Computed values

formula  space group  theory  result
AgAsOF₄  P2₁/c  r2SCAN  4d orbital population per Ag atom (occupied states) 10; DOS-weighted average of E − E_VBM over occupied Ag 4d states -0.71 eV; 4s orbital population per As atom (occupied states) 0.6; DOS-weighted average of E − E_VBM over occupied As 4s states -11.08 eV; 4p orbital population per As atom (occupied states) 1.0; DOS-weighted average of E − E_VBM over occupied As 4p states -7.13 eV
Ba2In3Bi2  C2/m  r²SCAN+rVV10  5p orbital population per Ba atom (occupied states) 6.0; barium 5p band centre (filled states only, Fermi level at zero) -14.23 eV; 5s orbital population per In atom (occupied states) 1.3; indium 5s band centre (filled states only, Fermi level at zero) -5.66 eV; 5p orbital population per In atom (occupied states) 2.2; 6s orbital population per Bi atom (occupied states) 1.8
NbNi₆Zn₅  P2/m  r2SCAN  4d orbital population per Nb atom (occupied states) 4.7; niobium 4d band centre (filled states only, Fermi level at zero) -3.20 eV; 3d orbital population per Ni atom (occupied states) 9.0; nickel 3d band centre (filled states only, Fermi level at zero) -2.09 eV; 3d orbital population per Zn atom (occupied states) 10; zinc 3d band centre (filled states only, Fermi level at zero) -7.52 eV
Y5Ge2Sb2  Cmce  r²SCAN+rVV10  5s orbital population per Sb atom (occupied states) 1.5; antimony 5s band centre (filled states only, Fermi level at zero) -9.79 eV; 5p orbital population per Sb atom (occupied states) 3.9; antimony 5p band centre (filled states only, Fermi level at zero) -2.95 eV
MgZr₃  Pmmn  r2SCAN  4d orbital population per Zr atom (occupied states) 3.3; zirconium 4d band centre (filled states only, Fermi level at zero) -1.15 eV
Ca₂ZnSb  Amm2  r²SCAN+rVV10  3d orbital population per Zn atom (occupied states) 10; zinc 3d band centre (filled states only, Fermi level at zero) -7.41 eV; 5s orbital population per Sb atom (occupied states) 1.8; antimony 5s band centre (filled states only, Fermi level at zero) -9.72 eV; 5p orbital population per Sb atom (occupied states) 4.9; antimony 5p band centre (filled states only, Fermi level at zero) -2.70 eV
C₁₈H₁₅IO₂S  P2₁  r²SCAN+rVV10  2p orbital population per C atom (occupied states) 2.8; DOS-weighted average of E − E_VBM over occupied C 2p states -4.96 eV; 1s orbital population per H atom (occupied states) 0.7; DOS-weighted average of E − E_VBM over occupied H 1s states -5.74 eV; 2p orbital population per O atom (occupied states) 4.4; DOS-weighted average of E − E_VBM over occupied O 2p states -4.19 eV
Tl2HfBr4Cl2  C2/m  r²SCAN+rVV10  3p orbital population per Cl atom (occupied states) 5.4; DOS-weighted average of E − E_VBM over occupied Cl 3p states -1.92 eV